When the gas-phase reaction ZnCl(OiPr) → ZnCl(OH) + propene is calculated with r2SCAN-D4//PBE0-D3(BJ) (remark: not checked against measurements), the reaction enthalpy at 298 K is 64.0 kJ/mol. We ran ωB97M-V//PBE0-D3(BJ) on the gas-phase reaction ReO3Me + NH3 → ReO3(NH2) + CH4 (remark: not checked against measurements) and found that its reaction enthalpy at 298 K is -35.9 kJ/mol, its Gibbs energy of reaction at 298 K and 1 bar is -37 kJ/mol, its Gibbs energy of reaction at 500 K and 1 bar is -38 kJ/mol and its Gibbs energy of reaction at 700 K and 1 bar is -38 kJ/mol. We ran ωB97M-V//ωB97X-D3(BJ) on the gas-phase reaction IrH(CO)₄ + CH₃OH → Ir(CH₃O)(CO)₄ + H₂ (remark: this method missed its lab check on transition metals' reaction enthalpies) and found that its reaction enthalpy at 298 K is 106.0 kJ/mol, its Gibbs energy of reaction at 100 °C and 1 bar is 120.2 kJ/mol, its Gibbs energy of reaction at 200 °C and 1 bar is 124.1 kJ/mol, its Gibbs energy of reaction at 300 °C and 1 bar is 127.8 kJ/mol and its Gibbs energy of reaction at 400 °C and 1 bar is 131.2 kJ/mol. When the gas-phase oxidative addition Rh(acac) + H2 → RhH2(acac) (acac: acetylacetonate) is calculated with PBE0-D3(BJ)//ωB97X-D3(BJ) (remark: the same calculation in ωB97M-V missed its lab check on transition metals' reaction enthalpies; a ground state's spin is unsure; a species has a lower, rearranged form), the reaction enthalpy at 298 K is -72.5 kJ/mol.